Calculated properties

| formula | system | method | remark | reactive adsorption energy from the gas (negative if exothermic) [eV] |
|---|---|---|---|---|
| SiMe3Cl adsorbed on W(110), with half a layer of O in threefold hollows (2×1) | coverage 0.88 per nm², reacted: split into SiC3H9 (on O) and Cl (on W), 1 Si-Cl bond opened | r²SCAN+rVV10 | not checked against measurements; other products may be lower | -1.80 |